{"formula": "otherwise bare Ge(001)-(2×1)", "case": "reaction NH* → N* + H* (decomposition of an adsorbed fragment; the group's H moves to a surface Ge atom that is bonded to its site) bridging neighbouring atoms of two dimers in one row (Ge and Ge), surface cell area 2.56 nm²", "xc": "RPBE//r²SCAN+rVV10", "remark": "r2SCAN+rVV10 missed its lab check on barriers; the surface rearranged as it relaxed", "activation energy [eV]": 2.28, "ΔE‡_rev [eV]": 1.26}
{"formula": "α-cristobalite SiO2(101) with 4.9 single silanols per nm²", "case": "reaction O-H* + SiH2(NMe2)2 → O-SiH2(NMe2)* + HNMe2 (first ligand exchange), 1.63 nm² cell", "xc": "HSE06-D3(BJ)//r²SCAN+rVV10", "remark": "r2SCAN+rVV10 missed its lab check on barriers; other bonds change too; the saddle may be that of another motion", "barrier height above an intermediate [eV]": 0.58, "saddle-point energy relative to the reactant asymptote [eV]": -0.61, "reverse energy barrier starting from an intermediate [eV]": 1.31, "overall energy barrier including desorption (largest rise from any state to a subsequent one) [eV]": 1.00}
{"formula": "mono-H-terminated Si(100)-(2×1) (one H bonded to each dimer atom)", "case": "etch step (*Si)Si(OH)3 + H2O(g) + H2O(g) → *SiH + H2O(g) + Si(OH)4(g) (H2O breaking the last Si-Si back bond, with a second H2O as the proton's relay; once the site has reacted with 2 H2O), surface unit cell of 1.18 nm²", "xc": "ωB97M-V//r²SCAN+rVV10 with a CCSD(T) cluster correction", "remark": "r2SCAN+rVV10 missed its lab check on barriers; a higher saddle may lie on the way; the saddle may be that of another motion", "intrinsic activation energy (relative to the adsorbed reactant) [eV]": 1.39, "saddle-point energy relative to the separated reactants [eV]": 0.45, "reverse reaction barrier with the products still adsorbed [eV]": 2.30}